Calculated properties

HSE06-D3(BJ)//r²SCAN+rVV10 gives the reaction GeH2* → Ge* + H2(g) (elimination from an adsorbed fragment; the group's H leaves with one of its own H atoms) bridging the two atoms of one dimer (Ge and Ge) on otherwise H-terminated Ge(001)-(2×1) (2.56 nm² supercell) (remark: not checked against measurements; the surface rearranged as it relaxed) a barrier height of 1.13 eV and a reverse reaction barrier relative to the adsorbed product state of 0.50 eV. ωB97M-V//r²SCAN+rVV10 gives the ligand transfer F* + SiCl3(CH3) → Cl* + SiFCl2(CH3), which hands Cl to a top Si atom (originally bonded to 3 N and 1 F) on β-Si3N4(0001) with 6.0 F and 6.0 NH per nm² (1.50 nm² cell) (remark: r2SCAN+rVV10 missed its lab check on barriers) an activation barrier relative to the adsorbed state of 2.30 eV, an energy of the transition state relative to the isolated reactants of 1.85 eV, an activation energy of the reverse reaction, measured from the adsorbed products of 2.25 eV and an overall barrier height with desorption, max(E_j − E_i) for state j after state i of 2.30 eV. HSE06-D3(BJ)//r²SCAN+rVV10 with a ωB97M-V cluster correction gives the etch step (*O)3Si(OH) + H2O(g) → (*O)2Si(OH)2 + *OH (H2O breaking the Si-O back bond, with a neighbouring group of the surface as the proton's relay) on α-cristobalite SiO2(101) with 4.9 NH2 per nm² (cell area 1.63 nm²) (remark: r2SCAN+rVV10 missed its lab check on barriers; a higher saddle may lie on the way; the surface is metastable, as it has a lower form) an activation barrier relative to the adsorbed reactants of 1.84 eV, an E(TS) − E(separated reactants) of 1.32 eV and a reverse barrier height of 1.29 eV. rev-vdW-DF2//r²SCAN+rVV10 predicts that the ligand transfer F* + Hacac → acac* + HF, which hands acac to a top Al atom (originally bonded to 3 N and 3 F) on AlN(0001) with 3 F per 4 outermost Al atoms (1.33 nm² supercell) (remark: r2SCAN+rVV10 missed its lab check on barriers; a bond has opened before the start, over an unknown barrier; the barrier may be largely the molecule's release from another site; the polar slab has an unscreened field) has an activation barrier relative to the adsorbed state of 0.55 eV, an energy of the transition state relative to the isolated reactants of -2.74 eV and an activation energy of the reverse reaction, measured from the adsorbed products of 0.44 eV. RPBE//r²SCAN+rVV10 predicts that the reaction Si-H* + AlEt3 → Si-Et* + AlHEt2 (ligand's swap with surface hydrogen) on (2×1) dimer reconstruction of silicon (100) bearing one chemisorbed hydrogen atom on each dimer atom (cell area 1.18 nm²) (remark: not checked against measurements) has an energy barrier relative to the adsorbed reactants of 1.16 eV, a ΔE‡ relative to separated reactants of 1.53 eV, a reverse barrier height measured from the adsorbed product state of 0.77 eV and an overall kinetic barrier (largest E_later − E_earlier over all pairs of states, counting desorption) of 1.53 eV. HSE06-D3(BJ)//r²SCAN+rVV10 predicts that the etch step (*Ge)2(*SiCl)GeCl → the surface without it + GeCl2(g) (GeCl2 leaving, with its neighbour's Cl) on Si0.5Ge0.5(100)-(2×1), with one Cl on each dimer atom (at a site where one Ge atom starts bonded to Cl at 2.16, Ge at 2.44, Ge at 2.45, Si at 2.47 Å, 1.22 nm² cell) (remark: r2SCAN+rVV10 missed its lab check on barriers; for the first to leave a perfect terrace; no saddle was found; one random arrangement of the alloy) has an activation energy barrier of 4.97 eV. HSE06-D3(BJ)//r²SCAN+rVV10 predicts that the etch step *GaF + *NH + HF(g) + HF(g) → *GaF-F + *NH-H + HF(g) (HF splitting its H-F bond over GaF and NH, with a second HF as the proton's relay) on GaN(10-10) with all outermost Ga and N atoms singly capped by F and H respectively (cell area 0.99 nm²) (remark: not checked against measurements; a higher saddle may lie on the way; a lower path may exist; the saddle covers only a later part of the step) has an activation barrier relative to the adsorbed reactants of 2.46 eV and an E(TS) − E(separated reactants) of 1.41 eV.